1. cubic perovskite SrCoO3 (Pm-3m), spins ferromagnetic: MS2 heat of formation -1.91 eV atom⁻¹
2. InGaAs2 (R-3m): PBE heat of formation -0.03 eV atom⁻¹
3. hexagonal SiSn (P-6m2, #187): LDA heat of formation 0.13 eV atom⁻¹
4. tetragonal AlCo6Mo (P4/mmm, #123): RPBE (remark: doubtful: it includes the strain energy of another functional's geometry) heat of formation -0.09 eV atom⁻¹
5. tetragonal BaCs2I6Sn (P4/m, #83): PBEsol heat of formation -1.48 eV atom⁻¹
6. Ru2CSi (P21): PBEsol heat of formation 0.09 eV atom⁻¹
7. tetragonal Al8Fe4Zr (I4/mmm, #139), spins ferromagnetic: LAK (remark: doubtful: it includes the strain energy of another functional's geometry) heat of formation -0.28 eV atom⁻¹
8. orthorhombic BiGe2O6Sc (Amm2, #38): SevenNet-0 (machine-learned potential) heat of formation -1.58 eV atom⁻¹
9. trigonal PtSeTe (P3m1, #156): r2SCAN+rVV10 heat of formation -0.43 eV atom⁻¹
10. SrAl2ZrO6 (R32): PBE heat of formation -3.00 eV atom⁻¹
11. cubic CaHfKNbO6 (F-43m, #216): MACE-MPA-0 (machine-learned potential) heat of formation -3.02 eV atom⁻¹
12. orthorhombic CoNiSn2 (Pnnm, #58): PBE (remark: doubtful: it includes the strain energy of another functional's geometry) heat of formation -0.12 eV atom⁻¹